Computed values

Task: estimate the HSE06 result for AgCaCuSi2 in I-4m2.
Answer: volume 18 Å3/atom

Task: estimate the PET-OMat-S (machine-learned potential) result for Br5ClGa2Rb2 in P1.
Answer: formation energy per atom -1.4 eV/atom

Task: estimate the r2SCAN+SOC result for SrAg in R-3m.
Answer: formation energy per atom -0.2 eV/atom

Q: What does MS-B86bl give for AlGa2Ge2IrSc3 in Amm2?
A: The volume is 18 Å3/atom.